Computed values

Compound, Space group, System, Functional, Remark, Result
In4GeP2Te, I-42m, -, PET-OMAD-S+D3(BJ) (machine-learned potential), -, elastic stiffness constant C44 27.71 GPa; Poisson's ratio ν_H in the Hill approximation 0.324; longitudinal wave velocity of the polycrystalline aggregate 3.940 km s⁻¹; transverse acoustic velocity v_T in polycrystalline form 2.012 km s⁻¹; Θ_D (elastic) 221.9 K
Zr2CuAu3, P4mm, -, MACE-MPA-0 (machine-learned potential), -, elastic stiffness constant C44 41.84 GPa; Poisson's ratio ν_H in the Hill approximation 0.421
MgCdBe2Se4, P3m1, -, SevenNet-l3i5+D3(BJ) (machine-learned potential), -, elastic stiffness constant C44 3.79 GPa; Poisson's ratio ν_H in the Hill approximation 0.404; longitudinal wave velocity of the polycrystalline aggregate 4.052 km s⁻¹; transverse acoustic velocity v_T in polycrystalline form 1.625 km s⁻¹; Θ_D (elastic) 196.6 K
Rb2MnH4, I4/mmm, -, PBEsol, not the ground state, elastic stiffness constant C44 6.05 GPa; highest spin magnetic moment among all atomic sites 3.289 Bohr magnetons
Hf3FeCo2, #123, -, PET-OMat-S (machine-learned potential), -, elastic stiffness constant C44 59.85 GPa; Poisson's ratio ν_H in the Hill approximation 0.308; longitudinal wave velocity of the polycrystalline aggregate 4.342 km s⁻¹; transverse acoustic velocity v_T in polycrystalline form 2.286 km s⁻¹; Θ_D (elastic) 304.3 K
Na2ZnSiTe4, #82, at 2 GPa, PBEsol, -, elastic stiffness constant C44 10.56 GPa
CsGeO6Br, P312, -, r²SCAN, -, elastic stiffness constant C44 13.76 GPa; Poisson's ratio ν_H in the Hill approximation 0.299; longitudinal wave velocity of the polycrystalline aggregate 4.833 km s⁻¹; transverse acoustic velocity v_T in polycrystalline form 2.587 km s⁻¹; Θ_D (elastic) 342.5 K
Ti2Fe2In, #127, -, PET-OMat-S (machine-learned potential), -, elastic stiffness constant C44 60.58 GPa; Poisson's ratio ν_H in the Hill approximation 0.319; longitudinal wave velocity of the polycrystalline aggregate 5.254 km s⁻¹; transverse acoustic velocity v_T in polycrystalline form 2.711 km s⁻¹; Θ_D (elastic) 363.3 K
ScAgCuAl, #216, -, r²SCAN, -, elastic stiffness constant C44 57.68 GPa; Poisson's ratio ν_H in the Hill approximation 0.343; longitudinal wave velocity of the polycrystalline aggregate 5.106 km s⁻¹; transverse acoustic velocity v_T in polycrystalline form 2.498 km s⁻¹; Θ_D (elastic) 330.0 K
MgLu2SiO6, #148, -, MACE-MPA-0 (machine-learned potential), -, elastic stiffness constant C44 54.86 GPa; Poisson's ratio ν_H in the Hill approximation 0.240; longitudinal wave velocity of the polycrystalline aggregate 5.076 km s⁻¹; transverse acoustic velocity v_T in polycrystalline form 2.969 km s⁻¹; Θ_D (elastic) 448.1 K
Sr2OsBiO6, #148, on the lattice of Ba2OsBiO6, PBEsol, -, elastic stiffness constant C44 40.94 GPa; highest spin magnetic moment among all atomic sites 1.991 Bohr magnetons; Poisson's ratio ν_H in the Hill approximation 0.320; longitudinal wave velocity of the polycrystalline aggregate 4.640 km s⁻¹; transverse acoustic velocity v_T in polycrystalline form 2.385 km s⁻¹; Θ_D (elastic) 321.2 K
Fe3GaAl2, #123, -, MACE-MPA-0 (machine-learned potential), -, elastic stiffness constant C44 127.1 GPa; Poisson's ratio ν_H in the Hill approximation 0.262; longitudinal wave velocity of the polycrystalline aggregate 5.771 km s⁻¹; transverse acoustic velocity v_T in polycrystalline form 3.277 km s⁻¹; Θ_D (elastic) 474.1 K